First-principles data

r²SCAN+rVV10 gives single Na atom on freestanding pristine monolayer 1H-MoSe2 (remark: this method missed its lab check) an E_bind at the most favourable binding site, free-atom reference, positive when bound of 1.19 eV, an energy at the penetration transition state, referenced to the free atom of 4.55 eV, an energy at the most stable site relative to bulk Na of -0.05 eV and an energy change on moving one Na atom from the bulk to the transition state for crossing the sheet of 5.68 eV.
PBEsol on rescaled r²SCAN geometries predicts that a pair of carbon atoms substituting for nickel in off-center positions in NiAl in Pm-3m (CsCl-type lattice, supercell with 108 lattice sites, relaxed separation 3.18 Å, nominal site separation 2.86 Å, bridged by 1 host atom, 1 Ni and 4 Al in the coordination shell of each C) (remark: not checked against measurements; the lone C has another site of nearly the same energy; may include binding to the vacancy beside C) has a binding energy Eb (positive values indicate an attractive interaction) of 0.245 eV.
HSE06+rVV10 on r²SCAN+rVV10 geometries predicts that individual Pb atom on a free-standing 1H-MoS2 membrane with a single-atom Mo vacancy (remark: the same calculation in r2SCAN+rVV10 missed its lab check) has an E_bind at the most favourable binding site, free-atom reference, positive when bound of 4.56 eV, an energy at the penetration transition state, referenced to the free atom of -3.52 eV, an energy relative to an adatom on the pristine sheet at its deepest site of -3.45 eV and an energy relative to an adatom on the pristine sheet at the transition state for passing through of -2.41 eV.
r²SCAN+rVV10 predicts that one Mn atom on free-standing graphene with a single C vacancy, at 2% biaxial tension (remark: this method missed its lab check) has an E_bind at the most favourable binding site, free-atom reference, positive when bound of 6.38 eV, an energy at the penetration transition state, referenced to the free atom of -4.26 eV, an energy at the most stable site relative to bulk Mn of -2.93 eV and an energy change on moving one Mn atom from the bulk to the transition state for crossing the sheet of -0.80 eV.
rev-vdW-DF2 on r²SCAN+rVV10 geometries gives individual K atom on a free-standing 1H-WS2 membrane with a single-atom W vacancy (remark: the same calculation in r2SCAN+rVV10 missed its lab check) an E_bind at the most favourable binding site, free-atom reference, positive when bound of 3.04 eV, an energy at the penetration transition state, referenced to the free atom of -0.10 eV, an energy relative to an adatom on the pristine sheet at its deepest site of -1.86 eV and an energy relative to an adatom on the pristine sheet at the transition state for passing through of 1.08 eV.
rev-vdW-DF2 on r²SCAN+rVV10 geometries predicts that one Mg atom on free-standing graphene with a six-atom hole (one ring) whose 6 rim atoms each carry one H (remark: the same calculation in r2SCAN+rVV10 missed its lab check) has an E_bind at the most favourable binding site, free-atom reference, positive when bound of 0.20 eV, an energy at the penetration transition state, referenced to the free atom of 2.07 eV, an energy relative to an adatom on the pristine sheet at its deepest site of -0.04 eV and an energy relative to an adatom on the pristine sheet at the transition state for passing through of 2.22 eV.
RPBE on rev-vdW-DF2 geometries gives single Pd atom on freestanding pristine monolayer 1H-TaS2 (remark: the same calculation in r2SCAN+rVV10 missed its lab check) an E_bind at the most favourable binding site, free-atom reference, positive when bound of 2.30 eV and an energy at the penetration transition state, referenced to the free atom of 1.13 eV.
r²SCAN+rVV10 on rev-vdW-DF2 geometries predicts that single Ta atom on freestanding monolayer 1H-TaS2 with an O_S substitutional defect in the upper face (remark: this method missed its lab check; noisy, as this method makes the sheet falsely magnetic) has an E_bind at the most favourable binding site, free-atom reference, positive when bound of 7.84 eV, an energy at the penetration transition state, referenced to the free atom of -4.92 eV, an energy relative to an adatom on the pristine sheet at its deepest site of -0.89 eV and an energy relative to an adatom on the pristine sheet at the transition state for passing through of 2.03 eV.